CoTe$_2$I (space group P$\bar{1}$, triclinic); r2SCAN+rVV10; Im ε$_{inter}$ at ħω = 0.5 eV: 34; Im ε$_{inter}$ at ħω = 0.75 eV: 21; Im ε$_{inter}$ at ħω = 1 eV: 15; Im ε$_{inter}$ at ħω = 1.25 eV: 15; Im ε$_{inter}$ at ħω = 1.5 eV: 15; Im ε$_{inter}$ at ħω = 2 eV: 15
ScHfRh$_2$ (space group P4/mmm, tetragonal); r2SCAN; Im ε$_{inter}$ at ħω = 0.5 eV: 55; Im ε$_{inter}$ at ħω = 0.75 eV: 26; Im ε$_{inter}$ at ħω = 1 eV: 14; Im ε$_{inter}$ at ħω = 1.25 eV: 11; Im ε$_{inter}$ at ħω = 1.5 eV: 12; Im ε$_{inter}$ at ħω = 2 eV: 9.4
CuAl$_7$ (space group Fm$\bar{3}$m, cubic); r2SCAN; Im ε$_{inter}$ at ħω = 0.5 eV: 460; Im ε$_{inter}$ at ħω = 0.75 eV: 132; Im ε$_{inter}$ at ħω = 1 eV: 67; Im ε$_{inter}$ at ħω = 1.25 eV: 38; Im ε$_{inter}$ at ħω = 1.5 eV: 28; Im ε$_{inter}$ at ħω = 2 eV: 31
Hf$_2$TaBi (space group P4/mmm, tetragonal); r2SCAN; Im ε$_{inter}$ at ħω = 0.5 eV: 18; Im ε$_{inter}$ at ħω = 0.75 eV: 25; Im ε$_{inter}$ at ħω = 1 eV: 29; Im ε$_{inter}$ at ħω = 1.25 eV: 31; Im ε$_{inter}$ at ħω = 1.5 eV: 29; Im ε$_{inter}$ at ħω = 2 eV: 21
Ni$_3$Pd$_5$ (space group P4/mmm, tetragonal); r2SCAN; Im ε$_{inter}$ at ħω = 0.5 eV: 75; Im ε$_{inter}$ at ħω = 0.75 eV: 41; Im ε$_{inter}$ at ħω = 1 eV: 37; Im ε$_{inter}$ at ħω = 1.25 eV: 30; Im ε$_{inter}$ at ħω = 1.5 eV: 28; Im ε$_{inter}$ at ħω = 2 eV: 17
LaNiGa (space group C2/m, monoclinic); r2SCAN; Im ε$_{inter}$ at ħω = 3 eV: 15; Im ε$_{inter}$ at ħω = 5 eV: 7.2
Zr$_3$Ga$_4$ (space group Cmcm, orthorhombic); r2SCAN; Im ε$_{inter}$ at ħω = 3 eV: 15; Im ε$_{inter}$ at ħω = 5 eV: 14
V2MoRu (space group Fm-3m); r2SCAN; Im ε$_{inter}$ at ħω = 3 eV: 33; Im ε$_{inter}$ at ħω = 5 eV: 12
Ba$_2$RhIrSn$_4$ (space group Amm2, orthorhombic); r2SCAN; Im ε$_{inter}$ at ħω = 0.5 eV: 41; Im ε$_{inter}$ at ħω = 0.75 eV: 30; Im ε$_{inter}$ at ħω = 1 eV: 21; Im ε$_{inter}$ at ħω = 1.25 eV: 17; Im ε$_{inter}$ at ħω = 1.5 eV: 12; Im ε$_{inter}$ at ħω = 2 eV: 9.4
MgSc$_2$Nb$_3$N$_6$ (space group C2/m, monoclinic); r2SCAN; Im ε$_{inter}$ at ħω = 0.5 eV: 32; Im ε$_{inter}$ at ħω = 0.75 eV: 13; Im ε$_{inter}$ at ħω = 1 eV: 18; Im ε$_{inter}$ at ħω = 1.25 eV: 31; Im ε$_{inter}$ at ħω = 1.5 eV: 29; Im ε$_{inter}$ at ħω = 2 eV: 9.4
Ti3Ni7 (space group C2/m); r2SCAN; Im ε$_{inter}$ at ħω = 0.5 eV: 43; Im ε$_{inter}$ at ħω = 0.75 eV: 44; Im ε$_{inter}$ at ħω = 1 eV: 42; Im ε$_{inter}$ at ħω = 1.25 eV: 34; Im ε$_{inter}$ at ħω = 1.5 eV: 35; Im ε$_{inter}$ at ħω = 2 eV: 37
TiWTc (space group Cmcm, orthorhombic); r2SCAN; Im ε$_{inter}$ at ħω = 3 eV: 29; Im ε$_{inter}$ at ħω = 5 eV: 18
Ba2Cu2As3 (space group Cmcm); r2SCAN+rVV10; Im ε$_{inter}$ at ħω = 0.5 eV: 23; Im ε$_{inter}$ at ħω = 0.75 eV: 12; Im ε$_{inter}$ at ħω = 1 eV: 9.5; Im ε$_{inter}$ at ħω = 1.25 eV: 6.7; Im ε$_{inter}$ at ħω = 1.5 eV: 6.7; Im ε$_{inter}$ at ħω = 2 eV: 9.2
La$_2$Rh$_4$AlSi$_3$ (space group P$\bar{4}$m2, tetragonal); r2SCAN; Im ε$_{inter}$ at ħω = 3 eV: 12; Im ε$_{inter}$ at ħω = 5 eV: 8.1
BaMg$_2$IrZn (space group P4/mmm, tetragonal); r2SCAN; Im ε$_{inter}$ at ħω = 0.5 eV: 10; Im ε$_{inter}$ at ħω = 0.75 eV: 6.0; Im ε$_{inter}$ at ħω = 1 eV: 3.8; Im ε$_{inter}$ at ħω = 1.25 eV: 2.8; Im ε$_{inter}$ at ħω = 1.5 eV: 2.8; Im ε$_{inter}$ at ħω = 2 eV: 9.1
La$_2$Ni$_2$Rh (space group Immm, orthorhombic); r2SCAN; Im ε$_{inter}$ at ħω = 3 eV: 19; Im ε$_{inter}$ at ħω = 5 eV: 8.0
ScPt$_6$Cu$_5$ (space group P2/m, monoclinic); r2SCAN; Im ε$_{inter}$ at ħω = 0.5 eV: 96; Im ε$_{inter}$ at ħω = 0.75 eV: 55; Im ε$_{inter}$ at ħω = 1 eV: 37; Im ε$_{inter}$ at ħω = 1.25 eV: 32; Im ε$_{inter}$ at ħω = 1.5 eV: 27; Im ε$_{inter}$ at ħω = 2 eV: 18
Sc$_4$NiBi$_2$ (space group I4/mcm, tetragonal); r2SCAN; Im ε$_{inter}$ at ħω = 0.5 eV: 16; Im ε$_{inter}$ at ħω = 0.75 eV: 28; Im ε$_{inter}$ at ħω = 1 eV: 33; Im ε$_{inter}$ at ħω = 1.25 eV: 30; Im ε$_{inter}$ at ħω = 1.5 eV: 24; Im ε$_{inter}$ at ħω = 2 eV: 13
HfPt$_2$Ag (space group P4/mmm, tetragonal); r2SCAN; Im ε$_{inter}$ at ħω = 3 eV: 13; Im ε$_{inter}$ at ħω = 5 eV: 14
BaPdPt (space group Imma); r2SCAN; Im ε$_{inter}$ at ħω = 3 eV: 10; Im ε$_{inter}$ at ħω = 5 eV: 7.7
HfFe3Ge2 (space group P63/mmc); r2SCAN; Im ε$_{inter}$ at ħω = 3 eV: 12; Im ε$_{inter}$ at ħω = 5 eV: 11
In$_4$Ga$_5$Sn$_2$ (space group P2/m, monoclinic); r2SCAN; Im ε$_{inter}$ at ħω = 3 eV: 7.9; Im ε$_{inter}$ at ħω = 5 eV: 2.1
ScMnNi (space group Imma, orthorhombic); r2SCAN; Im ε$_{inter}$ at ħω = 0.5 eV: 35; Im ε$_{inter}$ at ħω = 0.75 eV: 57; Im ε$_{inter}$ at ħω = 1 eV: 43; Im ε$_{inter}$ at ħω = 1.25 eV: 34; Im ε$_{inter}$ at ħω = 1.5 eV: 30; Im ε$_{inter}$ at ħω = 2 eV: 19
Ca2Ni4ZnSb3 (space group P-4m2); r2SCAN; Im ε$_{inter}$ at ħω = 0.5 eV: 61; Im ε$_{inter}$ at ħω = 0.75 eV: 28; Im ε$_{inter}$ at ħω = 1 eV: 23; Im ε$_{inter}$ at ħω = 1.25 eV: 17; Im ε$_{inter}$ at ħω = 1.5 eV: 16; Im ε$_{inter}$ at ħω = 2 eV: 12
LaMg$_2$Pd$_2$Sn$_2$ (space group R$\bar{3}$m, rhombohedral); r2SCAN; Im ε$_{inter}$ at ħω = 3 eV: 9.9; Im ε$_{inter}$ at ħω = 5 eV: 7.6
Pt$_5$GeSb (space group P4/mmm, tetragonal); r2SCAN; Im ε$_{inter}$ at ħω = 3 eV: 17; Im ε$_{inter}$ at ħω = 5 eV: 8.1
HfNiAl$_4$ (space group Cmcm, orthorhombic); r2SCAN; Im ε$_{inter}$ at ħω = 0.5 eV: 56; Im ε$_{inter}$ at ħω = 0.75 eV: 50; Im ε$_{inter}$ at ħω = 1 eV: 44; Im ε$_{inter}$ at ħω = 1.25 eV: 40; Im ε$_{inter}$ at ħω = 1.5 eV: 34; Im ε$_{inter}$ at ħω = 2 eV: 31
CaCuAuGa$_2$ (space group I$\bar{4}$m2, tetragonal); r2SCAN; Im ε$_{inter}$ at ħω = 3 eV: 5.5; Im ε$_{inter}$ at ħω = 5 eV: 7.2
SrAuGa$_6$ (space group P4/mmm, tetragonal); r2SCAN; Im ε$_{inter}$ at ħω = 0.5 eV: 47; Im ε$_{inter}$ at ħω = 0.75 eV: 34; Im ε$_{inter}$ at ħω = 1 eV: 29; Im ε$_{inter}$ at ħω = 1.25 eV: 26; Im ε$_{inter}$ at ħω = 1.5 eV: 21; Im ε$_{inter}$ at ħω = 2 eV: 18
Mg$_3$Rh$_4$As (space group I4/mmm, tetragonal); r2SCAN; Im ε$_{inter}$ at ħω = 0.5 eV: 24; Im ε$_{inter}$ at ħω = 0.75 eV: 24; Im ε$_{inter}$ at ħω = 1 eV: 27; Im ε$_{inter}$ at ħω = 1.25 eV: 23; Im ε$_{inter}$ at ħω = 1.5 eV: 23; Im ε$_{inter}$ at ħω = 2 eV: 23
BiTeSe$_4$ (space group P2/m, monoclinic); r2SCAN+rVV10; Im ε$_{inter}$ at ħω = 3 eV: 23; Im ε$_{inter}$ at ħω = 5 eV: 6.8
Sr$_2$Rh$_3$Ir (space group R$\bar{3}$m, rhombohedral); r2SCAN; Im ε$_{inter}$ at ħω = 0.5 eV: 61; Im ε$_{inter}$ at ħω = 0.75 eV: 52; Im ε$_{inter}$ at ħω = 1 eV: 53; Im ε$_{inter}$ at ħω = 1.25 eV: 47; Im ε$_{inter}$ at ħω = 1.5 eV: 42; Im ε$_{inter}$ at ħω = 2 eV: 21